DFT results

Crystal; Symmetry; Method; Result
rhombohedral Cu1 Pt2 Rh1; R3̄m; r2SCAN; "imaginary part of the interband dielectric function at 3 eV 12; imaginary part of the interband dielectric function at 5 eV 4.4"
tetragonal Au1 Ir1 Rh2; P4/mmm; r2SCAN; "imaginary part of the interband dielectric function at 0.5 eV 181; imaginary part of the interband dielectric function at 0.75 eV 118; imaginary part of the interband dielectric function at 1 eV 98; imaginary part of the interband dielectric function at 1.25 eV 65; imaginary part of the interband dielectric function at 1.5 eV 47; imaginary part of the interband dielectric function at 2 eV 29"
tetragonal Nb2 Si2 Y1; I4/mmm; r2SCAN; "imaginary part of the interband dielectric function at 0.5 eV 19; imaginary part of the interband dielectric function at 0.75 eV 17; imaginary part of the interband dielectric function at 1 eV 20; imaginary part of the interband dielectric function at 1.25 eV 22; imaginary part of the interband dielectric function at 1.5 eV 24; imaginary part of the interband dielectric function at 2 eV 24"
cubic In1 Mg1 Ni4; F4̄3m; r2SCAN; "imaginary part of the interband dielectric function at 0.5 eV 91; imaginary part of the interband dielectric function at 0.75 eV 48; imaginary part of the interband dielectric function at 1 eV 44; imaginary part of the interband dielectric function at 1.25 eV 30; imaginary part of the interband dielectric function at 1.5 eV 25; imaginary part of the interband dielectric function at 2 eV 15"